Relaxed structures from a DFT study of a Ge vacancy near the interface of SiO2 on relaxed Si0.25Ge0.75(001)

They can include metastable forms and reference structures, such as a clean host or a free molecule. Learned potentials proposed many of the starting structures, and made any amorphous part.

A periodic cell (Ge69H4O72Si66, net moment 2 μB), relaxed in HSE06:
211
Lattice="11.2212 0 0 0 11.2212 0 0.0683 0.5976 30.4881" pbc="T T T"
O 10.571 5.589 0.135
O 11.133 0.326 0.376
Ge 6.668 1.184 0.524
Ge 1.663 7.464 0.514
O 5.377 9.303 0.471
O 3.583 11.125 0.473
Si 4.799 4.843 0.732
Si 0.969 1.494 0.814
Si 6.687 6.391 0.751
Si 10.078 10.389 0.848
Si 9.637 4.508 0.909
Si 5.886 8.384 1.731
Si 2.76 0.393 1.835
Ge 5.657 2.952 1.949
Ge 2.908 5.843 1.876
Ge 0.095 8.686 2.011
Ge 8.346 0.206 2.056
Ge 11.055 3.047 2.118
Ge 8.316 5.763 2.346
Ge 1.468 4.417 3.328
Ge 4.3 7.281 3.294
Ge 7.052 9.831 3.338
Ge 4.148 1.627 3.361
Ge 9.861 7.287 3.442
Ge 1.584 10.08 3.369
Ge 9.744 1.596 3.551
Ge 7.014 4.199 3.597
Ge 5.579 0.101 4.692
Si 2.795 3.023 4.78
Ge 0.044 5.787 4.772
Ge 5.568 5.753 4.792
Si 2.912 8.637 4.753
Si 8.489 8.633 4.844
Ge 0.13 0.262 4.89
Si 8.442 2.937 4.987
Ge 1.478 7.226 6.127
Ge 7.078 7.165 6.132
Si 4.167 10.04 6.149
Ge 7.002 1.485 6.193
Si 9.946 4.3 6.169
Si 4.168 4.359 6.159
Si 9.885 10.008 6.161
Ge 0.201 2.786 7.449
Ge 2.69 0.274 7.503
Ge 5.58 2.956 7.54
Ge 5.609 8.616 7.543
Ge 8.504 5.719 7.574
Ge 2.827 5.764 7.555
Ge 0.027 8.599 7.554
Ge 8.471 11.333 7.577
Ge 1.455 4.294 8.948
Ge 4.175 1.573 8.981
Ge 9.89 1.557 8.951
Ge 7.06 4.313 8.964
Ge 4.223 7.19 8.966
Ge 9.844 7.182 8.989
Ge 7.056 9.944 8.988
Ge 1.453 9.976 8.99
Si 2.86 2.993 10.402
Si 8.495 2.959 10.352
Ge 5.624 5.746 10.362
Ge 11.22 5.699 10.364
Si 2.865 8.577 10.382
Si 8.437 8.57 10.385
Ge 5.63 11.363 10.381
Ge 11.241 11.352 10.419
Ge 1.461 7.126 11.727
Si 9.806 9.939 11.735
Si 4.241 9.952 11.745
Ge 1.469 1.598 11.785
Ge 7.095 1.585 11.756
Si 9.829 4.311 11.76
Si 4.229 4.363 11.759
Ge 7.035 7.17 11.761
Ge 5.674 3.043 13.141
Ge 8.432 5.71 13.131
Ge 11.185 8.515 13.067
Ge 2.913 11.375 13.143
Ge 11.248 2.996 13.206
Ge 2.838 5.705 13.194
Ge 5.591 8.563 13.182
Ge 8.484 11.349 13.169
Ge 1.398 9.935 14.4
Ge 9.841 7.076 14.545
Ge 4.353 1.596 14.563
Ge 9.843 1.588 14.619
Ge 4.141 7.18 14.63
Ge 7.091 9.911 14.572
Ge 1.453 4.335 14.715
Ge 7.009 4.446 14.671
Si 8.517 8.519 15.922
Si 2.662 8.586 15.914
Ge 0.095 11.334 15.926
Si 2.895 2.863 16.023
Si 8.437 3.007 15.978
Ge 5.765 11.362 15.99
Ge 11.246 5.808 16.126
Ge 5.576 5.909 16.128
Ge 3.774 10.366 17.016
Si 2.051 0.858 17.103
Si 10.318 9.511 17.096
Si 7.221 1.55 17.338
Si 0.831 7.828 17.253
Si 4.271 4.286 17.364
Si 7.073 7.375 17.42
Ge 9.919 4.19 17.477
H 10.939 3.145 17.956
O 8.417 0.91 18.295
O 7.765 6.259 18.366
Si 5.546 2.663 18.532
O 3.308 5.071 18.48
O 6.505 8.527 18.457
H 3.973 10.008 18.487
O 9.902 9.957 18.629
O 1.863 0.82 18.762
O 4.365 1.599 18.949
O 1.013 7.699 18.902
Si 8.892 5.482 19.217
Si 9.017 11.085 19.373
O 0.91 5.218 19.645
Si 2.934 1.588 19.702
Si 2.401 4.628 19.748
O 2.298 3.048 19.844
O 9.951 6.582 19.778
O 6.196 3.177 19.921
Si 6.665 9.15 19.946
Si 0.329 6.693 19.971
O 7.721 10.364 20.027
O 9.973 0.613 20.468
O 8.152 4.804 20.496
O 5.221 9.688 20.477
Si 6.706 4.259 20.983
O 7.153 8.008 21.001
O 3.006 5.134 21.142
O 5.597 5.432 21.053
O 3.195 1 21.165
O 3.985 7.52 21.276
O 0.666 7.141 21.48
Si 4.235 5.985 21.705
Si 4.434 9.004 21.726
Si 10.574 11.484 21.943
O 3.145 9.845 22.19
O 10.071 9.975 22.185
O 0.964 11.47 22.174
O 6.85 3.496 22.384
Si 2.571 11.357 22.366
Si 6.943 8.005 22.609
O 5.551 8.807 22.909
O 9.933 1.267 23.027
Si 0.506 6.904 23.066
O 6.896 6.497 23.168
O 4.215 5.832 23.312
O 11.02 5.493 23.394
O 8.156 8.693 23.367
Si 9.673 9.154 23.501
O 10.757 8.004 23.712
O 3.109 0.661 23.799
O 1.93 6.998 23.806
Si 6.58 3.058 23.907
O 5.217 2.219 24.063
O 7.744 2.033 24.345
Si 9.352 1.969 24.358
O 9.895 3.463 24.4
Si 3.211 6.31 24.49
Si 10.145 5.011 24.664
Si 7.171 5.932 24.664
O 6.563 4.43 24.787
O 8.769 5.837 24.84
O 9.67 10.062 24.799
Si 4.093 1.386 24.867
O 2.811 5.021 25.358
O 3.937 7.396 25.435
O 9.81 1.214 25.713
O 3.209 2.453 25.685
O 6.524 6.995 25.713
O 10.975 5.199 26.027
Si 10.222 10.907 26.014
O 4.752 11.584 25.952
O 0.613 10.775 26.125
Si 3.23 3.883 26.412
Si 5.188 7.602 26.439
O 5.213 9.166 26.872
O 4.66 4.196 27.088
Si 4.505 10.592 27.225
O 9.577 10.31 27.372
O 2.9 10.447 27.385
Si 1.418 11.038 27.509
O 2.191 3.848 27.62
Si 10.736 5.11 27.613
O 1.315 1.392 27.801
O 5.002 6.72 27.783
O 9.233 5.609 27.969
O 10.947 3.583 28.15
Si 5.242 5.178 28.225
O 6.806 4.784 28.345
O 0.584 6.116 28.309
Si 1.175 2.878 28.387
Si 10.297 9.77 28.713
O 0.632 10.248 28.684
O 5.033 11.17 28.664
O 10.34 8.174 28.886
Si 8.072 5.455 29.078
Si 0.173 7.106 29.529
O 4.53 4.993 29.663
H 7.414 2.349 29.768
O 7.53 6.848 29.754
O 1.557 2.838 29.947
O 9.495 10.401 29.956
O 8.67 4.5 30.262
Si 5.098 11.344 30.302
H 2.729 9.078 30.45

A periodic cell (Ge69H4O72Si66), relaxed in HSE06:
211
Lattice="11.2212 0 0 0 11.2212 0 0.0683 0.5976 30.4881" pbc="T T T"
O 10.606 5.53 0.156
O 11.12 0.358 0.367
Ge 1.663 7.451 0.535
O 5.362 9.271 0.468
O 3.612 11.143 0.557
Ge 6.646 1.185 0.671
Si 0.97 1.503 0.837
Si 4.791 4.81 0.752
Si 6.677 6.363 0.758
Si 9.64 4.476 0.93
Si 10.079 10.414 0.852
Si 5.89 8.368 1.73
Si 2.733 0.393 1.891
Ge 2.904 5.816 1.884
Ge 0.086 8.695 1.995
Ge 5.55 2.939 2.082
Ge 8.41 0.22 2.161
Ge 11.068 3.032 2.178
Ge 8.305 5.736 2.347
Ge 4.327 7.232 3.279
Ge 7.025 9.846 3.341
Ge 1.454 4.437 3.374
Ge 9.823 7.318 3.4
Ge 1.587 10.034 3.385
Ge 3.975 1.661 3.538
Ge 7.031 4.162 3.62
Ge 9.889 1.567 3.712
Ge 5.545 0.119 4.703
Ge 11.228 5.855 4.736
Si 2.943 8.576 4.717
Ge 5.584 5.732 4.796
Si 8.454 8.627 4.83
Si 8.475 2.93 5.022
Ge 0.31 0.132 5.099
Si 2.557 3.08 5.062
Si 9.915 4.404 6.146
Ge 1.475 7.23 6.12
Ge 7.068 7.161 6.128
Si 4.201 9.959 6.116
Ge 6.999 1.485 6.194
Si 4.159 4.396 6.183
Si 9.866 9.953 6.168
Ge 0.393 3.003 7.194
Ge 2.581 11.326 7.314
Ge 5.555 2.95 7.523
Ge 5.643 8.618 7.537
Ge 8.471 5.736 7.571
Ge 2.862 5.833 7.575
Ge 11.212 8.547 7.565
Ge 8.508 11.355 7.557
Ge 4.052 1.542 8.839
Ge 10.041 1.627 8.77
Ge 7.053 4.3 8.946
Ge 1.475 4.367 8.933
Ge 4.264 7.226 8.98
Ge 9.808 7.168 9.005
Ge 1.429 9.931 8.97
Ge 7.073 9.977 8.967
Si 8.568 2.952 10.249
Si 2.841 2.984 10.339
Ge 0.031 11.387 10.345
Ge 5.57 11.375 10.292
Ge 5.636 5.739 10.351
Ge 11.211 5.708 10.357
Si 2.875 8.586 10.372
Si 8.425 8.588 10.375
Ge 7.102 1.592 11.647
Si 4.225 4.346 11.713
Si 9.829 4.303 11.732
Ge 1.461 7.134 11.707
Si 4.238 9.971 11.724
Si 9.814 9.97 11.684
Ge 1.468 1.603 11.752
Ge 7.034 7.176 11.75
Ge 11.188 8.54 13.03
Ge 5.697 3.042 13.081
Ge 8.439 5.711 13.105
Ge 2.914 11.39 13.121
Ge 8.467 11.36 13.109
Ge 11.248 2.995 13.178
Ge 2.838 5.697 13.157
Ge 5.587 8.572 13.161
Ge 1.401 9.944 14.378
Ge 4.373 1.605 14.526
Ge 9.847 7.091 14.512
Ge 7.095 9.921 14.541
Ge 9.832 1.589 14.581
Ge 7.01 4.446 14.638
Ge 4.138 7.176 14.602
Ge 1.453 4.336 14.687
Si 8.52 8.527 15.898
Si 2.659 8.584 15.89
Ge 0.088 11.34 15.899
Si 2.907 2.871 15.988
Si 8.435 3.007 15.95
Ge 5.774 11.37 15.966
Ge 11.248 5.818 16.097
Ge 5.581 5.91 16.101
Ge 3.779 10.367 16.982
Si 2.055 0.862 17.07
Si 10.32 9.519 17.08
Si 0.829 7.831 17.241
Si 7.229 1.555 17.327
Si 4.278 4.286 17.341
Ge 9.919 4.194 17.445
Si 7.079 7.377 17.401
H 10.944 3.149 17.916
O 8.421 0.92 18.292
O 7.775 6.261 18.345
O 6.511 8.522 18.446
Si 5.547 2.662 18.516
O 3.323 5.073 18.463
H 3.979 10.013 18.454
O 9.906 9.968 18.613
O 1.87 0.822 18.73
O 4.372 1.587 18.922
O 1.005 7.693 18.891
Si 8.891 5.471 19.201
Si 9.019 11.089 19.367
O 0.923 5.207 19.619
Si 2.942 1.581 19.678
Si 2.416 4.624 19.729
O 2.316 3.044 19.821
O 9.955 6.56 19.775
O 6.166 3.183 19.917
Si 6.668 9.146 19.936
Si 0.334 6.676 19.959
O 7.723 10.361 20.014
O 9.97 0.61 20.472
O 8.143 4.789 20.474
O 5.221 9.682 20.462
Si 6.697 4.257 20.977
O 7.155 8.01 20.999
O 3.198 0.994 21.145
O 3.015 5.129 21.128
O 5.604 5.444 21.059
O 3.978 7.521 21.27
O 0.678 7.104 21.473
Si 4.234 5.988 21.703
Si 4.432 9.005 21.714
Si 10.579 11.485 21.947
O 3.143 9.847 22.177
O 10.093 9.972 22.19
O 0.97 11.486 22.171
O 6.833 3.491 22.379
Si 2.577 11.362 22.356
Si 6.943 8.017 22.608
O 5.547 8.813 22.899
O 9.934 1.259 23.038
Si 0.505 6.872 23.06
O 6.905 6.513 23.178
O 4.209 5.837 23.31
O 11.023 5.459 23.397
O 8.15 8.725 23.361
Si 9.681 9.143 23.497
O 10.735 7.964 23.683
O 3.122 0.658 23.791
O 1.92 6.98 23.818
Si 6.575 3.06 23.908
O 5.219 2.212 24.088
O 7.745 2.042 24.34
Si 9.351 1.955 24.373
O 9.914 3.441 24.447
Si 3.211 6.304 24.499
Si 10.149 4.997 24.677
Si 7.171 5.936 24.671
O 6.554 4.437 24.781
O 8.769 5.82 24.845
O 9.714 10.021 24.813
Si 4.091 1.373 24.882
O 2.828 5.009 25.366
O 3.937 7.389 25.447
O 9.78 1.178 25.725
O 3.198 2.437 25.695
O 6.523 6.996 25.727
O 10.982 5.212 26.036
Si 10.224 10.882 26.033
O 4.735 11.568 25.977
O 0.616 10.79 26.164
Si 3.236 3.868 26.422
Si 5.183 7.591 26.462
O 5.196 9.154 26.918
O 4.67 4.164 27.098
Si 4.499 10.59 27.267
O 9.575 10.269 27.384
O 2.894 10.447 27.44
O 2.2 3.844 27.636
Si 10.745 5.12 27.622
Si 1.412 11.039 27.555
O 5.002 6.688 27.794
O 1.315 1.391 27.861
O 9.24 5.611 27.98
O 10.959 3.596 28.166
Si 5.255 5.145 28.234
O 6.821 4.756 28.342
O 0.583 6.14 28.313
Si 1.182 2.889 28.419
Si 10.28 9.761 28.746
O 0.618 10.236 28.715
O 5.027 11.187 28.705
O 10.317 8.169 28.967
Si 8.08 5.432 29.086
Si 0.172 7.093 29.563
O 4.559 4.944 29.679
O 7.522 6.817 29.764
H 7.332 2.447 29.931
O 1.56 2.87 29.982
O 9.473 10.433 29.967
O 8.685 4.477 30.266
Si 5.105 11.339 30.35
H 2.738 9.058 30.473

A periodic cell (Ge69H4O72Si66, charge -1, net moment 1 μB), relaxed in HSE06:
211
Lattice="11.2212 0 0 0 11.2212 0 0.0683 0.5976 30.4881" pbc="T T T"
O 10.538 5.591 0.15
O 11.081 0.376 0.355
O 5.332 9.294 0.471
Ge 6.552 1.217 0.613
Ge 1.621 7.501 0.564
O 3.531 11.116 0.574
Si 0.931 1.519 0.839
Si 4.756 4.849 0.761
Si 6.65 6.39 0.77
Si 9.612 4.506 0.935
Si 10.037 10.436 0.854
Si 5.845 8.39 1.745
Si 2.681 0.412 1.918
Ge 2.866 5.855 1.899
Ge 8.3 0.24 2.066
Ge 5.506 2.961 2.065
Ge 0.067 8.762 2.051
Ge 11.028 3.058 2.162
Ge 8.28 5.76 2.356
Ge 4.26 7.3 3.306
Ge 6.998 9.862 3.34
Ge 1.439 4.443 3.374
Ge 9.806 7.336 3.414
Ge 3.965 1.672 3.536
Ge 1.5 10.156 3.494
Ge 9.715 1.58 3.582
Ge 6.957 4.212 3.614
Ge 5.53 0.126 4.717
Ge 11.216 5.855 4.737
Ge 5.541 5.777 4.805
Si 8.441 8.648 4.837
Si 2.887 8.657 4.772
Si 8.409 2.958 4.972
Si 2.571 3.084 5.049
Ge 0.079 0.378 5.088
Si 9.955 4.315 6.107
Ge 7.102 7.132 6.131
Ge 1.465 7.229 6.131
Ge 6.997 1.492 6.197
Si 4.159 4.404 6.188
Si 4.234 9.963 6.177
Si 9.835 9.998 6.158
Ge 0.462 2.733 6.943
Ge 2.805 0.152 7.525
Ge 5.579 2.967 7.536
Ge 8.543 5.688 7.549
Ge 5.676 8.571 7.545
Ge 11.234 8.602 7.543
Ge 2.835 5.8 7.584
Ge 8.479 11.349 7.585
Ge 10.054 1.611 8.754
Ge 1.453 4.207 8.814
Ge 7.096 4.295 8.948
Ge 4.211 1.547 8.978
Ge 4.261 7.194 8.978
Ge 9.863 7.158 8.976
Ge 1.477 9.936 8.99
Ge 7.085 9.939 8.99
Si 8.595 2.924 10.252
Si 2.863 2.976 10.345
Ge 0.037 5.632 10.287
Ge 5.656 5.723 10.346
Ge 0.042 11.373 10.343
Si 2.889 8.558 10.386
Si 8.466 8.555 10.369
Ge 5.662 11.35 10.378
Ge 1.491 1.583 11.749
Ge 7.172 1.572 11.695
Si 4.248 4.332 11.718
Si 9.858 4.288 11.716
Ge 1.485 7.071 11.682
Ge 7.059 7.157 11.746
Si 4.263 9.945 11.739
Si 9.849 9.939 11.687
Ge 11.22 8.492 13.016
Ge 5.72 3.018 13.084
Ge 8.466 5.691 13.097
Ge 8.526 11.332 13.136
Ge 2.931 11.368 13.124
Ge 0.051 2.981 13.172
Ge 2.866 5.675 13.165
Ge 5.615 8.551 13.167
Ge 1.422 9.911 14.371
Ge 4.39 1.586 14.528
Ge 9.868 7.069 14.512
Ge 7.123 9.902 14.547
Ge 9.873 1.573 14.594
Ge 7.034 4.427 14.634
Ge 4.161 7.16 14.604
Ge 1.475 4.315 14.689
Si 8.544 8.507 15.904
Si 2.684 8.566 15.895
Ge 0.122 11.315 15.902
Si 2.924 2.85 15.994
Si 8.459 2.989 15.951
Ge 5.795 11.352 15.966
Ge 0.049 5.8 16.1
Ge 5.603 5.892 16.099
Ge 3.803 10.35 16.988
Si 2.082 0.841 17.076
Si 10.343 9.503 17.084
Si 0.851 7.816 17.242
Si 7.241 1.543 17.322
Si 4.291 4.276 17.338
Si 7.093 7.363 17.4
Ge 9.933 4.183 17.45
H 10.95 3.141 17.946
O 8.43 0.909 18.297
O 7.776 6.252 18.363
O 6.524 8.514 18.446
Si 5.565 2.659 18.512
O 3.332 5.063 18.464
H 3.998 9.999 18.461
O 9.926 9.958 18.619
O 1.893 0.809 18.741
O 4.395 1.585 18.942
O 1.026 7.683 18.897
Si 8.904 5.463 19.202
Si 9.034 11.079 19.364
O 0.93 5.2 19.633
Si 2.96 1.578 19.682
Si 2.425 4.618 19.728
O 2.326 3.038 19.83
O 9.966 6.559 19.773
O 6.192 3.189 19.909
Si 6.681 9.138 19.931
Si 0.343 6.673 19.96
O 7.743 10.347 20.02
O 9.981 0.611 20.469
O 8.16 4.794 20.49
O 5.237 9.681 20.464
Si 6.708 4.264 20.973
O 7.158 7.999 20.997
O 3.024 5.129 21.127
O 5.61 5.448 21.053
O 3.211 0.999 21.155
O 3.985 7.524 21.273
O 0.673 7.11 21.477
Si 4.241 5.988 21.7
Si 4.443 9.007 21.714
Si 10.587 11.495 21.944
O 3.157 9.852 22.183
O 10.089 9.987 22.195
O 0.977 11.484 22.172
O 6.827 3.501 22.379
Si 2.586 11.365 22.36
Si 6.947 8.008 22.604
O 5.557 8.813 22.9
O 9.95 1.281 23.03
Si 0.508 6.891 23.064
O 6.9 6.507 23.181
O 4.212 5.836 23.308
O 11.02 5.486 23.414
O 8.161 8.706 23.354
Si 9.68 9.156 23.5
O 10.755 7.996 23.696
O 3.121 0.666 23.797
O 1.929 6.995 23.807
Si 6.574 3.068 23.906
O 5.219 2.22 24.087
O 7.747 2.047 24.325
Si 9.353 1.975 24.362
O 9.906 3.464 24.439
Si 3.214 6.313 24.493
Si 10.146 5.017 24.692
Si 7.167 5.943 24.678
O 6.559 4.439 24.788
O 9.675 10.044 24.81
Si 4.089 1.388 24.886
O 8.765 5.84 24.853
O 2.816 5.024 25.362
O 3.938 7.403 25.434
O 9.779 1.203 25.716
O 3.196 2.459 25.688
O 6.517 7.007 25.727
Si 10.204 10.902 26.027
O 4.733 11.588 25.982
O 10.97 5.223 26.055
O 0.594 10.794 26.14
Si 3.222 3.886 26.425
Si 5.176 7.608 26.458
O 5.189 9.172 26.903
O 4.651 4.192 27.102
Si 4.475 10.599 27.262
O 9.555 10.304 27.38
O 2.868 10.444 27.389
Si 1.394 11.051 27.529
O 2.178 3.855 27.628
Si 10.727 5.13 27.644
O 1.307 1.406 27.82
O 4.983 6.714 27.789
O 9.219 5.62 27.986
O 10.941 3.598 28.168
Si 5.232 5.173 28.245
O 6.798 4.786 28.343
O 0.571 6.137 28.341
Si 1.166 2.892 28.414
Si 10.27 9.777 28.734
O 0.604 10.262 28.697
O 4.962 11.189 28.709
O 10.316 8.183 28.906
Si 8.056 5.457 29.098
Si 0.152 7.123 29.569
O 4.524 4.986 29.68
O 7.493 6.843 29.766
H 7.222 2.454 29.852
O 1.551 2.853 29.97
O 9.465 10.42 29.964
O 8.654 4.496 30.272
Si 5.031 11.353 30.36
H 2.701 9.082 30.462

A periodic cell (Ge69H4O72Si66, charge -1, net moment 3 μB), relaxed in HSE06:
211
Lattice="11.2212 0 0 0 11.2212 0 0.0683 0.5976 30.4881" pbc="T T T"
O 10.564 5.577 0.133
O 11.146 0.327 0.369
Ge 6.687 1.177 0.549
Ge 1.667 7.45 0.548
O 5.381 9.294 0.474
O 3.591 11.127 0.469
Si 4.798 4.831 0.745
Si 0.979 1.493 0.829
Si 6.684 6.384 0.763
Si 9.636 4.501 0.926
Si 10.095 10.394 0.865
Si 5.891 8.377 1.741
Si 2.769 0.38 1.844
Ge 2.907 5.815 1.903
Ge 5.655 2.942 1.963
Ge 0.108 8.695 2.035
Ge 8.375 0.211 2.089
Ge 11.054 3.039 2.134
Ge 8.315 5.762 2.358
Ge 4.307 7.265 3.3
Ge 7.065 9.825 3.343
Ge 4.147 1.613 3.377
Ge 1.462 4.391 3.366
Ge 1.595 10.091 3.398
Ge 9.868 7.289 3.452
Ge 9.783 1.588 3.604
Ge 7.014 4.188 3.606
Ge 5.586 11.303 4.698
Si 2.762 2.96 4.82
Ge 5.566 5.738 4.803
Ge 0.03 5.781 4.79
Si 2.931 8.627 4.753
Si 8.506 8.643 4.854
Ge 0.234 0.332 4.98
Si 8.447 2.946 4.999
Ge 1.479 7.226 6.126
Ge 7.079 7.169 6.135
Ge 7.004 1.483 6.192
Si 4.15 4.339 6.162
Si 9.902 4.34 6.211
Si 4.207 9.995 6.166
Si 9.912 10.035 6.159
Ge 2.694 0.25 7.384
Ge 0.176 2.792 7.353
Ge 5.571 2.946 7.542
Ge 5.628 8.595 7.536
Ge 8.477 5.743 7.572
Ge 2.812 5.752 7.559
Ge 0.028 8.604 7.555
Ge 8.48 11.341 7.581
Ge 4.141 1.543 8.941
Ge 9.891 1.602 8.929
Ge 1.405 4.279 8.921
Ge 7.048 4.318 8.961
Ge 4.218 7.187 8.958
Ge 9.835 7.19 8.988
Ge 7.055 9.947 8.982
Ge 1.477 9.995 8.956
Si 8.486 2.958 10.343
Si 2.838 2.985 10.359
Ge 5.61 5.743 10.354
Ge 11.219 5.7 10.351
Si 2.855 8.585 10.364
Si 8.435 8.579 10.379
Ge 5.613 11.371 10.357
Ge 11.243 11.368 10.375
Ge 7.08 1.588 11.739
Si 9.819 4.319 11.748
Si 4.206 4.352 11.733
Ge 1.451 7.133 11.711
Ge 7.027 7.172 11.749
Si 4.236 9.954 11.73
Si 9.811 9.957 11.711
Ge 1.461 1.599 11.765
Ge 5.658 3.043 13.122
Ge 8.425 5.715 13.12
Ge 11.182 8.527 13.05
Ge 2.905 11.377 13.127
Ge 8.479 11.356 13.147
Ge 11.241 2.999 13.187
Ge 2.827 5.706 13.173
Ge 5.585 8.567 13.168
Ge 1.393 9.94 14.39
Ge 9.834 7.088 14.529
Ge 4.343 1.599 14.551
Ge 9.837 1.591 14.602
Ge 4.133 7.179 14.614
Ge 7.088 9.916 14.557
Ge 1.445 4.337 14.699
Ge 6.997 4.447 14.654
Si 8.512 8.526 15.915
Si 2.656 8.586 15.903
Ge 0.088 11.34 15.917
Si 2.885 2.868 16.014
Si 8.427 3.007 15.962
Ge 5.762 11.366 15.977
Ge 11.241 5.816 16.108
Ge 5.57 5.912 16.116
Ge 3.769 10.368 17.004
Si 2.046 0.86 17.094
Si 10.316 9.516 17.089
Si 0.826 7.83 17.245
Si 7.219 1.551 17.329
Si 4.267 4.288 17.352
Si 7.068 7.378 17.41
Ge 9.91 4.197 17.454
H 10.927 3.154 17.947
O 8.411 0.918 18.302
O 7.759 6.269 18.369
Si 5.544 2.666 18.517
O 3.311 5.067 18.484
O 6.502 8.53 18.456
H 3.966 10.013 18.477
O 9.903 9.964 18.627
O 1.861 0.822 18.758
O 4.366 1.6 18.945
O 1.008 7.695 18.899
Si 8.889 5.479 19.203
Si 9.017 11.089 19.37
O 0.911 5.211 19.647
Si 2.936 1.586 19.694
Si 2.403 4.624 19.747
O 9.949 6.574 19.78
O 2.302 3.045 19.857
O 6.183 3.181 19.915
Si 6.668 9.151 19.942
Si 0.327 6.687 19.965
O 7.725 10.363 20.031
O 9.971 0.612 20.473
O 8.149 4.799 20.487
O 5.226 9.69 20.48
Si 6.704 4.258 20.974
O 7.154 8.009 21.001
O 3.006 5.136 21.144
O 5.599 5.435 21.056
O 3.2 0.992 21.159
O 3.986 7.521 21.278
O 0.663 7.131 21.478
Si 4.236 5.985 21.705
Si 4.438 9.004 21.727
Si 10.578 11.485 21.944
O 3.15 9.844 22.195
O 10.079 9.977 22.194
O 0.969 11.472 22.175
O 6.85 3.493 22.376
Si 2.577 11.358 22.364
Si 6.947 8.006 22.608
O 5.554 8.806 22.911
O 9.942 1.268 23.032
Si 0.507 6.895 23.064
O 6.905 6.498 23.168
O 4.217 5.833 23.313
O 11.022 5.485 23.402
O 8.159 8.698 23.366
Si 9.678 9.152 23.507
O 10.757 7.996 23.709
O 3.115 0.664 23.797
O 1.93 6.992 23.804
Si 6.584 3.057 23.9
O 5.223 2.215 24.061
O 7.75 2.035 24.338
Si 9.357 1.966 24.365
O 9.904 3.458 24.419
Si 3.212 6.308 24.492
Si 10.149 5.009 24.677
Si 7.174 5.932 24.664
O 6.565 4.429 24.78
O 8.771 5.833 24.843
O 9.678 10.049 24.811
Si 4.099 1.385 24.871
O 2.814 5.018 25.359
O 3.937 7.395 25.435
O 9.804 1.203 25.718
O 3.217 2.455 25.685
O 6.523 6.995 25.71
O 10.978 5.206 26.038
Si 10.226 10.9 26.027
O 4.759 11.583 25.954
O 0.618 10.779 26.131
Si 3.236 3.883 26.418
Si 5.188 7.6 26.443
O 5.214 9.166 26.869
O 4.667 4.199 27.088
Si 4.513 10.594 27.234
O 9.586 10.304 27.385
O 2.906 10.453 27.384
Si 1.424 11.042 27.518
O 2.197 3.846 27.625
Si 10.741 5.114 27.628
O 1.321 1.396 27.803
O 5.005 6.717 27.783
O 9.235 5.606 27.976
O 10.955 3.583 28.153
Si 5.248 5.176 28.234
O 6.812 4.783 28.342
O 0.59 6.119 28.319
Si 1.181 2.88 28.401
Si 10.307 9.768 28.732
O 0.643 10.248 28.688
O 5.046 11.167 28.669
O 10.353 8.172 28.896
Si 8.075 5.451 29.091
Si 0.184 7.103 29.551
O 4.535 4.989 29.666
H 7.423 2.335 29.782
O 7.527 6.842 29.759
O 1.565 2.841 29.956
O 9.507 10.403 29.97
O 8.67 4.493 30.269
Si 5.111 11.341 30.316
H 2.742 9.049 30.468
